Computed values

Compound & Space group & Case & Functional & Remark & Result \\
\hline
Pt$_{3}$Ni$_{6}$TaTi$_{2}$ & Pmm2, no. 25 & - & DFT (LDA) & - & density of states within about 0.4 eV of the Fermi level 0.577 states/eV per atom \\
GeSi2C2Sn & P3m1 & Ga substituting for Ge, 11.1% Ga & DFT-PBE & - & density of states within about 0.4 eV of the Fermi level 0.126 states/eV per atom \\
Zr$_{2}$HfN$_{3}$ & P-3m1, no. 164 & V$_{Hf}^{×}$, supercell of 24 atoms & LAK & doubtful & density of states within about 0.4 eV of the Fermi level 0.240 states/eV per atom \\
In$_{6}$N$_{5}$P & P3m1, no. 156 & V$_{N}^{×}$ (site 3 of 5), supercell of 36 atoms & DFT-PBEsol & - & density of states within about 0.4 eV of the Fermi level 0.130 states/eV per atom \\
Re$_{2}$NbTa$_{2}$Sc & Cm, no. 8 & - & DFT (r2SCAN) & - & density of states within about 0.4 eV of the Fermi level 0.443 states/eV per atom; energy of mixing from ScNb3Re2 and ScTa3Re2 in the Cm structure 9.704 meV/atom \\
HfZr2Ti2N5 & Cm & O substituting for N (next to 1 Hf, 1 Ti and 4 Zr), 1 in 15 & PBE+U & - & density of states within about 0.4 eV of the Fermi level 0.372 states/eV per atom \\
Nb5MoN6 & P-6m2 & Bi substituting for Nb (site 3 of 3), 20% Bi & revPBE & - & density of states within about 0.4 eV of the Fermi level 0.430 states/eV per atom \\
Ti$_{2}$Zr$_{2}$NbHfN$_{6}$ & Pm, no. 6 & Sn$_{Zr}$ (site 1 of 2), substituted fraction x = 1/4 & DFT-PBEsol & - & density of states within about 0.4 eV of the Fermi level 0.398 states/eV per atom \\
WTaSi$_{4}$ & C2/m, no. 12 & - & DFT (LDA) & - & density of states within about 0.4 eV of the Fermi level 0.250 states/eV per atom \\
WNbSi$_{4}$ & C2/m, no. 12 & in-plane biaxial strain of -3%, (001)-oriented, i.e. {101} in the tetragonal setting & DFT-PBE & - & density of states within about 0.4 eV of the Fermi level 0.253 states/eV per atom \\
Ta$_{3}$Sb & Pm-3n, no. 223 & H$_{i}^{×}$, supercell of 32 atoms & DFT-PBE & - & density of states within about 0.4 eV of the Fermi level 0.425 states/eV per atom \\
Ge$_{7}$C & P3m1, no. 156 & - & DFT-PBE & - & density of states within about 0.4 eV of the Fermi level 0.131 states/eV per atom \\
AlInNSb & R3m, no. 160 & - & DFT (LDA) & doubtful & density of states within about 0.4 eV of the Fermi level 0.235 states/eV per atom \\
GaHf$_{2}$Sb$_{3}$ & P-4m2, no. 115 & V$_{Sb}^{×}$ (8-fold site), supercell of 24 atoms & DFT-PBEsol & - & density of states within about 0.4 eV of the Fermi level 0.468 states/eV per atom \\
MoNbCN & R3m, no. 160 & Sb$_{Mo}$, substituted fraction x = 1/7 & DFT (LDA) & - & density of states within about 0.4 eV of the Fermi level 0.343 states/eV per atom \\
cubic Laves phase SrPd2 & Fd-3m & neutral Pd vacancy, 24-atom cell & DFT-PBEsol & - & density of states within about 0.4 eV of the Fermi level 0.437 states/eV per atom \\